HSE06 gives the Mg_Si–Cl_C pair in 4H-SiC (4H polytype, charge 0, spin 1/2, on the hexagonal site of C and the quasi-cubic site of Si, about C1 symmetry, nucleus: Cl with 3 Si at 2.21 to 2.47 Å and 1 Mg at 2.32 Å, part of the defect, 2.47 Å from the atom with the most spin) (remark: the isotropic part lacks core polarization; in a test radical the isotropic part was over 25% off the all-electron value) a ³⁵Cl HFC tensor principal component (smallest in magnitude) of 48.7 MHz, an intermediate-magnitude principal value of the ³⁵Cl hyperfine tensor of 49.8 MHz and a ³⁵Cl A-tensor eigenvalue with the largest absolute value of 54.0 MHz.